With LAK on r²SCAN geometries, we obtain for an In atom (bonded to 5 O; 2.97 Å from the defect) at an O vacancy holding one H (charge -1; as H on metal; the missing O was bonded to 3 In and 1 Ga; nearest metals Ga at 2.0 Å, In at 2.2 Å, In at 2.3 Å, In at 2.7 Å and In at 3.0 Å) in a-InGaZnO₄ (low density, 5.53 g/cc) (remark: such values missed their lab check, which had only other elements; a learned potential made the glass; metals trap two of the electrons, and in HSE06 such forms are almost never as stable as charge +1) a quadrupole coupling C_Q of ¹¹⁵In of 161 MHz.